[r²SCAN+rVV10] Si₀.₅₈₁N₀.₄₁₉:H glass (26 at.% H, mass density 2.495 g cm⁻³) (remark: a learned potential made the glass): harmonic specific heat at 100 K = 0.224 J g⁻¹ K⁻¹, harmonic specific heat at 150 K = 0.392 J g⁻¹ K⁻¹, harmonic specific heat at 200 K = 0.545 J g⁻¹ K⁻¹, harmonic specific heat at 250 K = 0.679 J g⁻¹ K⁻¹, harmonic specific heat at 300 K = 0.793 J g⁻¹ K⁻¹, harmonic specific heat at 400 K = 0.966 J g⁻¹ K⁻¹
[r²SCAN+rVV10] amorphous As20Se60Te20 (remark: a learned potential made the glass): harmonic specific heat at 100 K = 0.212 J g⁻¹ K⁻¹, harmonic specific heat at 150 K = 0.245 J g⁻¹ K⁻¹, harmonic specific heat at 200 K = 0.260 J g⁻¹ K⁻¹, harmonic specific heat at 250 K = 0.268 J g⁻¹ K⁻¹, harmonic specific heat at 300 K = 0.272 J g⁻¹ K⁻¹, harmonic specific heat at 400 K = 0.277 J g⁻¹ K⁻¹